Simulation summary

Compound	Symmetry	Theory	Remark	Mixing energy relative to Sc2Te3 and Sc2Se3 in the Fddd structure [meV per atom]
Sc8Te7Se5	P1, #1	DFT-LDA	doubtful: it includes the strain energy of another functional's geometry	20.92